Calculated properties

crystal, symmetry, system, theory, remark, result
SnMn3, -, "(10-10) thin film, ≈9 Å thick, Sn → Ge substitution at the outermost Sn sites", HSE06, doubtful: the result may owe much to the strain of another method's geometry, E_vac − E_F 4.21 eV
SrBi2O6, P63/mcm, "neutral Li interstitial, 36-atom cell, from the pure elements", MACE-MPA-0 (machine-learned potential), -, defect formation energy -3.25 eV
Li2PdBr6, P-31m, "sheet, 2 layers", r2SCAN+D3(BJ), -, cleaving energy 0.20 J m⁻²
Pd2MgSr, "R-3m, #166", "(11-20) surface, slab thickness = 6.8 Å", r2SCAN+rVV10, -, density of states within about 0.2 eV of the Fermi energy 0.480 states/eV per atom